First-principles data

At the DFT (PBE) level, a 2D form of Hf4S3SeTe4 shows a N(E) within ~0.4 eV of EF of 0.147 states/eV per atom and a ΔE_mix vs. isostructural 2D Hf4S3Se5 and 2D Hf4S3Te5 of -0.371 meV per atom.
According to DFT (PBEsol), a TiP-type hafnium monophosphide(11-20) slab (5.4 Å film) has a calculated E_gap of 0.00 eV.
According to DFT (PBE), AgCoV [Imm2] (remark: doubtful) has a formation enthalpy of 0.19 eV/atom.
According to DFT (PBEsol), a (0001) slab of trisilicon tetranitride (about 7 Å thick, with As for the outermost N) has an ionization potential (IP) of 5.36 eV.
At the DFT (PBE) level, a delafossite CoO2Pt(11-20) slab (4.3 Å film) shows a N(E) within ~0.2 eV of EF of 0.902 states/eV per atom.
At the PBE+D3(BJ) level, the V(S)^0 defect (site 3 of 3) in ordered MoS1.5Se0.5 [P3m1] (24-atom cell, from the pure elements) shows a formation energy E_f of 3.45 eV.
At the DFT (PBE) level, AlInN3Sc [Imm2] shows a volume of 11.0 A^3/atom.
At the LAK level, the Co(Fe) defect in Al9BaFe2 [P6/mmm] (1 in 4) (remark: doubtful: it includes the strain energy of another functional's geometry) shows a substitution energy E_sub of -1.25 eV.
According to DFT (PBEsol), the Ge(Si)^0 defect in GeSiW [I4mm] (27-atom cell, from the pure elements) has a formation energy E_f of 0.61 eV.
According to r2SCAN meta-GGA, a NbNi3(100) slab [Pmmn] (4.2 Å film) has a calculated E_gap of 0.00 eV.
At the DFT (PBE) level, a neutral As-on-Cd antisite (4-fold site) in Cd2AsBr [P3m1] (36-atom cell) shows a N(E) within ~0.4 eV of EF of 0.138 states/eV per atom.
At the PET-OMat-S (machine-learned potential) level, HfTe8W [P422] shows a bulk modulus B0 of 27 GPa.
According to r2SCAN meta-GGA, the As(P) defect (next to 3 Ta and 3 W) in MoP3TaW [P3m1] (1 in 12) has a N(E) within ~0.4 eV of EF of 0.397 states/eV per atom.
At the PW91 level, an Al2NP(11-20) slab [P3m1] (15.7 Å film) shows an electron affinity of 4.27 eV.
According to DFT (PBEsol), an ordered Ba1.5Sr0.5Bi(100) slab [Immm] (8.0 Å film) has a work function φ of 1.62 eV.
According to DFT (PBEsol), the V(Al)^0 defect (6-fold site) in AlGaO3 [R3m] (40-atom cell) has a total spin magnetic moment of the cell of 2.997 μ_B and a highest spin magnetic moment among all atomic sites of 0.376 μ_B.
Experimentally, HfO2 (phase not stated) has a formation enthalpy of -1140 kJ/mol. At the DFT (PBE) level, rutile hafnium dioxide shows a formation enthalpy of -3.60 eV/atom.
At the DFT (PBEsol) level, ordered AlP0.25As0.75 [Pm] shows a hole effective mass (harmonic mean over directions) of 0.312 m_e, a G_VRH of 39.67 GPa, a Hill-averaged Young's modulus of 101.3 GPa, a maximum phonon frequency at Γ (simulation cell) of 407.0 cm-1, a ν (Hill average) of 0.277 and a HV (empirical estimate) of 5.991 GPa.
At the DFT (PBE) level, a (100) film of InSb (about 8 Å thick) shows a work function φ of 4.38 eV.
At the PET-MAD-S 1.6 (machine-learned potential) level, HfO8Ti2Zr [P2] shows a ZrTiO4–HfTiO4 mixing energy (P2/c endmembers as reference) of 0.427 meV per atom.
At the MACE-MPA-0 (machine-learned potential) level, the O(N) defect (site 3 of 4) in trigermanium tetranitride [P31c] (1 in 16) shows a substitution energy E_sub of -1.89 eV.
According to WC, a hafnium monosilicide(10-10) slab [P63/mmc] (15.9 Å film) (remark: doubtful: it includes the strain energy of another functional's geometry) has a surface energy γ of 1.49 J m-2.
According to DFT (PBE), GePdPt [Pm] (remark: doubtful: it includes the strain energy of another functional's geometry) has a formation enthalpy of -0.45 eV/atom.
At the PBE+D3 level, SSb2SeTe [Pm] (remark: doubtful: the gap is so narrow that the bands may be crossed or inverted) shows a calculated E_gap of 0.09 eV.
At the DFT (PBEsol) level, the V(B)^0 defect (site 3 of 4) in B8CrW [C2/m] (30-atom cell) shows a mean outward relaxation of the nearest neighbours around the defect of 0.037 Å and a greatest distance moved by any host atom of 0.198 Å.
At the DFT (PBEsol) level, ordered Hf0.5Zr0.5O2 [Pc] shows a formation enthalpy of -3.59 eV/atom.
At the DFT (PBEsol) level, YZnSiN3 [Cc] shows a volume of 12.2 A^3/atom.
At the RPBE level, an ordered Sc0.5Al0.5N(001) slab [I41/amd] (8.4 Å film) shows an ionization potential (IP) of 3.62 eV.
At the DFT (PBEsol) level, the (010) surface of CrAlB3 [Cm] (8.8 Å film) (remark: doubtful) shows a N(E) within ~0.2 eV of EF of 0.405 states/eV per atom.
According to DFT-LDA, Mg3Se2Te [Cmc21] has a volume of 28.1 A^3/atom.
At the DFT (PBE) level, the (010) surface of FeCoB2 [Amm2] (4.3 Å film) shows a surface energy γ of 3.17 J m-2.
According to PBE0@PBE, HfGeO4 [I41/a] has a calculated E_gap of 6.74 eV.